r2SCAN+rVV10 predicts that antifluorite K2O in Fm-3m has a magnetic moment of 0.00 μ_B/atom.
HSE06 predicts that Cu2BeSiS4 in I-42m, tetragonal has a magnetic moment of 0.00 μ_B/atom.
r²SCAN predicts that ordered Ge0.5Si0.5S2 in I-4, tetragonal has a magnetic moment of 0.00 μ_B/atom.
r2SCAN+rVV10 gives CdGa6Te10 in C2, monoclinic a magnetic moment of 0.00 μ_B/atom.